Calculated properties

pristine (010) facet of Pnma NiSi (smallest lattice constant b), surface Si atom (bonded to 4 Ni and Si, and to Si of the adsorbate; 0.2 Å above the adsorbate-free surface's top heavy atom) beside reacted SiMe3(NHSiMe3) (split into C3H9Si (on Si) and C3H10NSi (on Si)), coverage 0.44 × 10¹⁴ cm⁻²
functional: r²SCAN on r²SCAN+rVV10 geometries
remark: the thin slab distorts; the surface is metastable, as it has a lower form; other products may be lower
Bader charge of Si (ground state): 0.05 e
Bader charge of Si (with the core hole, counting its charge): -0.84 e

the reaction Si3H8* → SiH3SiHSiH3* + H* on Si-terminated NiSi2(111) precovered with 8.7 Cl per nm², 1.15 nm² cell
functional: r²SCAN+rVV10//rev-vdW-DF2
remark: the same calculation in rev-vdW-DF2 missed its lab check on clean surfaces' barriers; the surface itself rearranges
activation barrier from the adsorbed reactant: 1.81 eV
reverse activation barrier from the separately adsorbed products: 0.94 eV
energy of the transition state relative to the gas-phase reactant: 1.44 eV
energy of the transition state less that on the clean surface, both relative to the gas: 1.43 eV

amorphous In-Ga-O with In:Ga = 1:2, O atom (bonded to 3 Ga; 2.66 Å from the defect) at an O vacancy holding one H (charge +1; as H on metal; the missing O was bonded to 3 Ga; nearest metals Ga at 1.9 Å, Ga at 1.9 Å, Ga at 2.6 Å, In at 3.2 Å and Ga at 3.3 Å)
functional: HSE06 on r²SCAN geometries
remark: such values missed their lab check; a learned potential made the glass
quadrupole coupling C_Q of ¹⁷O: 4.54 MHz

(0001)-oriented β-Si3N4 with 6.0 NH2 and 6.0 NH surface species per nm², band of the C-C stretch of CH bonded to two C and Ru (mixed with the bend of CH bonded to two C and Ru; the higher in wavenumber of 2 such; 2 modes per cell) at the reacting site after the step N-H* + RuCp2 → N-Ru(C5H5)* + CpH, 1.5 nm² supercell
functional: GGA-PBEsol
remark: not checked against measurements; the product may have lower forms; rough, from few k-points
infrared intensity (per cell, summed over both in-plane directions): 0.8 km/mol

amorphous In-Ga-Zn oxide (In:Ga:Zn = 2:1:2), 19 non-hydroxyl O atoms (those within 4 Å of the defect) at an O vacancy holding two H (charge +2; as one H on metal and a hydroxyl; the missing O was bonded to 3 In and 1 Zn; nearest metals Zn at 1.9 Å, In at 2.1 Å, In at 2.2 Å, Ga at 3.7 Å and In at 3.8 Å)
functional: r2SCAN meta-GGA
remark: not checked against measurements; a learned potential made the glass; without the cell's charged background, about 0.2 eV higher per unit of positive charge
mean initial-state O 1s binding-energy shift (relative to the same atoms without the defect): 0.07 eV

amorphous In-Zn-O with In:Zn = 2:1, O atom (bonded to 3 In at 2.08 to 2.14 Å), non-defective cell, melt-quench realization 4
functional: HSE06 on r²SCAN geometries
remark: such values missed their lab check; a learned potential made the glass
quadrupole coupling C_Q of ¹⁷O: 5.75 MHz

molybdenite (MoS2) (P6_3/mmc, No. 194), pair made of a phosphorus atom occupying a sulfur lattice site and a molybdenum vacancy (P_S–V_Mo), 2H polytype, at the measured lattice, charge -3, atom: S with 1 P at 2.08 Å and 2 Mo at 2.42 Å, 1.9 Å from the defect
functional: r²SCAN ΔSCF
remark: such values missed their lab check, which had only other elements
final-state (screening) part of the S 2p shift (relative to the perfect crystal): 0.07 eV

α-cristobalite SiO2(101) with 4.9 single silanols per nm², reaction Ge-O-H* + ZnEt2 → Ge-O-ZnEt* + C2H6 (next cycle's ligand exchange; following O-H* + GeCl4 → O-GeCl3* + HCl and then O-GeCl3* + H2O → O-GeCl2(OH)* + HCl and then O-GeCl2(OH)* + H2O → O-GeCl(OH)2* + HCl and then O-GeCl(OH)2* + H2O → O-Ge(OH)3* + HCl; the grafted Ge is bonded to one O of the surface), 1.63 nm² cell
functional: transition-state theory on HSE06-D3(BJ)//r²SCAN+rVV10 with a CCSD(T) cluster correction
remark: r2SCAN+rVV10 missed its lab check on barriers
log10 of the rate of crossing the barrier in s⁻¹ (from the gas at 1 Torr, per free site, 100 °C): 0.7
log10 of the rate of crossing the barrier in s⁻¹ (from the gas at 1 Torr, per free site, 200 °C): 0.6
log10 of the rate of crossing the barrier in s⁻¹ (from the gas at 1 Torr, per free site, 300 °C): 0.7
log10 of the rate of crossing the barrier in s⁻¹ (from the gas at 1 Torr, per free site, 400 °C): 0.7
log10 of the rate constant of crossing the barrier in s⁻¹ (from the adsorbed state, 100 °C): 2.9
log10 of the rate constant of crossing the barrier in s⁻¹ (from the adsorbed state, 200 °C): 5.0

thermal ALD of ZrSi2 on Si-terminated ZrSi2(021) (axes c < a < b) from Zr(N(CH3)2)3Cp, then Si2H6, doses: 10 Pa for 2 s then 100 Pa for 10 s, with 5 s purges
functional: a mean-field microkinetic model on rev-vdW-DF2 (worse than guessing on published processes)
remark: this model missed its lab check; the model has no sink for the precursor's carbon, so any that stays limits growth; no growth of ZrSi2, with solid Si3N4 favoured; that may be false, as this functional puts deposition too far uphill
net Si growth per cycle (100 °C): 0.00 atoms/nm²
net Zr growth per cycle (100 °C): 0.00 atoms/nm²
net Si growth per cycle (200 °C): 0.00 atoms/nm²
net Zr growth per cycle (200 °C): 0.00 atoms/nm²

beta-Ga2O3 (C2/m), Ca on Ga's site next to Cl on O's site, charge +1, spin 1/2, on the O site with 3 Ga at a mean 1.91 Å and the Ga site with 6 O at a mean 2.00 Å, about C1 symmetry, nucleus: Ca with 5 O at 2.11 to 2.36 Å and 1 Cl at 2.55 Å, part of the defect, 2.36 Å from the atom with the most spin
functional: DD-PBE0 on HSE06 geometries
net spin on the atom (in its Voronoi cell): -0.003 electrons

amorphous Ga-Zn-O with Ga:Zn = 1:2, Zn atom (bonded to 4 O; 3.90 Å from the defect) at an O vacancy holding two H (charge 0; as two H on metals; the missing O was bonded to 1 Ga and 3 Zn; nearest metals Ga at 1.7 Å, Zn at 2.2 Å, Zn at 2.4 Å, Zn at 2.5 Å and Zn at 3.3 Å)
functional: r2SCAN meta-GGA
remark: not checked against measurements; a learned potential made the glass; includes a lasting rearrangement of the glass; with the core hole its sign may differ
initial-state Zn 1s binding-energy shift (relative to its element's mean in the defect-free film): -0.17 eV
initial-state Zn 1s binding-energy shift (relative to the same atom without the defect): 0.25 eV

bixbyite Y2O3, pair made of a nitrogen atom occupying an oxygen lattice site and a silicon atom occupying an yttrium lattice site (N_O–Si_Y), C1-symmetric defect with net charge +1
functional: PBEsol at r²SCAN's lattice
mean distance from Si to 3 O neighbours (for the defect's Si): 1.708 Å
bond length N-Si (at the defect): 1.782 Å

Ge(111) terminated with one H per outermost Ge atom, etch step (*Ge)SiCl3 + Cl(g) → *Ge• + SiCl4(g) (Cl• breaking the last Si-Ge back bond, from the Si side), surface unit cell of 1.25 nm²
functional: r²SCAN+rVV10
remark: not checked against measurements; without the halogen atom's spin-orbit coupling
reaction energy (from the separated reactants to the separated products, at the best site found): -1.76 eV

amorphous In-Ga-O with In:Ga = 1:1, O atom (neighbours Ga at 1.92 Å (which has 5 O), In at 2.11 Å (5 O), In at 2.23 Å (6 O), In at 2.40 Å (4 O); 2.73 Å from the defect) at an O vacancy (charge 0; the missing O was bonded to 2 In and 1 Ga; nearest metals Ga at 1.6 Å, In at 2.0 Å, In at 2.3 Å, In at 3.6 Å and In at 3.7 Å), broadened by 1 eV, energy scale aligned to the experimental peak of ZnO
functional: r²SCAN with half a core hole
remark: such values missed their lab check; a learned potential made the glass
onset of the O K-edge absorption (where the cross-section reaches 0.25 Mb): 531.37 eV
centroid of the O K-edge absorption (over 528 to 548 eV): 538.44 eV
peak energy of the O K-edge absorption (1st of 3 peaks): 533.4 eV
peak energy of the O K-edge absorption (2nd of 3 peaks): 535.1 eV
peak energy of the O K-edge absorption (3rd of 3 peaks): 540.1 eV

hexagonal La2O3 (P-3m1, No. 164), nitrogen atom occupying an oxygen lattice site (N_O), overall spin moment 0 μB when the defect charge is +5, 1 μB when it is +4
functional: r2SCAN meta-GGA
remark: an unsure charge correction; from an extrapolated curve; such barriers missed their lab check, and real ones can be far lower
classical capture barrier from the configuration-coordinate curves (electron capture at charge +5): 1.35 eV

fluorinated monoclinic HfO2(-111), with 18.3 F per nm², C atom (bonded to H, 2 C and Co; one of 5 alike) of intact adsorbed CoCp(CO)2, coverage 0.76 per nm²
functional: r²SCAN ΔSCF on r²SCAN+rVV10 geometries
remark: not checked against measurements; the surface is metastable, as it has a lower form; a bond of the surface opens
core-level C 1s binding-energy shift (relative to C bonded to H, 2 C and Co in gaseous CoCp(CO)2): 0.02 eV
initial-state part of the C 1s shift (relative to C bonded to H, 2 C and Co in gaseous CoCp(CO)2): 0.92 eV
final-state (screening) part of the C 1s shift (relative to C bonded to H, 2 C and Co in gaseous CoCp(CO)2): -0.90 eV

α-Al2O3, pair made of a gallium atom occupying an aluminum lattice site and an oxygen interstitial (Ga_Al–O_i), charge +1, C1 symmetry, local vibrational mode: the only one, mainly a stretch of O-O
functional: r2SCAN meta-GGA
remark: its lab check passed, but had no case like this
harmonic wavenumber: 1135 cm-1
harmonic wavenumber (¹⁸O in place of ¹⁶O at the defect's O): 1105 cm-1
harmonic wavenumber (¹⁸O in place of ¹⁶O at an O 1.35 Å from the defect's O): 1104 cm-1

clean molybdenum (110) surface, ordered monolayer of the alcohol C4H10O (R-OH → RO* + ½ H2, R = butyl), 2-molecule cell, 4.09 molecules/nm²
functional: r²SCAN+rVV10 on rev-vdW-DF2 geometries
remark: not checked against measurements
reaction energy per molecule (from the uncoated surface and the gas, negative if favourable): -2.06 eV
work function of the uncoated surface: 4.77 eV

aqueous cleavage of the Si-H bond of Si-H on the dimer of a nine-atom cage cut from Si(100) and capped with H (a cluster model of silicon) by water (helped by NH3), 3 extra explicit H2O, [etchant] = 1 M, associative pathway
functional: ωB97M-V/SMD//B3LYP-D4
remark: this method missed its lab check
gas-phase electronic part of the Gibbs energy barrier at 25 °C: 75.8 kJ/mol
continuum solvation part of the Gibbs energy barrier at 25 °C: -17.5 kJ/mol
zero-point part of the Gibbs energy barrier at 25 °C: -7.6 kJ/mol
thermal enthalpy part of the Gibbs energy barrier at 25 °C: -1.2 kJ/mol
entropic (-TΔS) part of the Gibbs energy barrier at 25 °C: 58.9 kJ/mol

substitutional As at the Si dangling-bond site (three N neighbours) near the interface between Si3N4 and the polar faces of Al0.25Ga0.75N, Al0.25Ga0.75N(000-1)/a-Si3N4, N face, interface 2, distance 5.1 Å into a-Si3N4
functional: HSE06 hybrid DFT
remark: one site in one model
net spin moment (charge state -1): 1 μB
length of the As atom's shortest bond, to N (charge state -1): 1.838 Å
intrinsic atomic orbital (IAO) charge of the As atom (charge state -1): 0.65 e
largest Hirshfeld spin of one atom, on As (charge state -1): 0.56 μB

amorphous In-Zn-O with In:Zn = 1:1, O atom (bonded to 1 In and 2 Zn at 1.84 to 2.09 Å), non-defective cell, melt-quench realization 5
functional: HSE06 on r²SCAN geometries
remark: such values missed their lab check; a learned potential made the glass
quadrupole coupling C_Q of ¹⁷O: 5.29 MHz

reaction Ru(Me-amd)2(CO)2* → Ru(Me-amd)2(CO)* + CO* on Ru(10-15) precovered with 1.8 Me-amd per nm², 1.69 nm² cell, Me-amd: N,N'-dimethylacetamidinate
functional: RPBE//rev-vdW-DF2
remark: it binds differently on the clean surface
energy of the transition state less that on the clean surface, both relative to the gas: 3.09 eV

hydroxyl-covered wurtzite ZnO(0001) bearing 5.6 μ-OH per nm², etch step *Zn + *OH + HF(g) + H2O(g) → *Zn-F + H2O(g) + H2O(g) (HF turning OH into H2O, with H2O as the proton's relay), 1.08 nm² supercell
functional: HSE06-D3(BJ)//r²SCAN+rVV10
remark: not checked against measurements; a higher saddle may lie on the way; other bonds change too; the polar slab has an unscreened field; the saddle covers only a later part of the step
activation barrier (from the start of the path): 0.39 eV
transition-state energy (relative to the separated reactants): -2.29 eV

amorphous In-Ga oxide (In:Ga = 1:5), Ga atom (bonded to 4 O at 1.82 to 1.86 Å), defect-free, quenched sample 5
functional: HSE06 on r²SCAN geometries
remark: such values missed their lab check; a learned potential made the glass
quadrupole coupling C_Q of ⁷¹Ga: -18.2 MHz